Calculated properties

Compound, Space group, Method, Surface energy per unit area [J m⁻²]
(001)-oriented BaSrIrAg surface, Pmmn, DFT-PBE, 0.15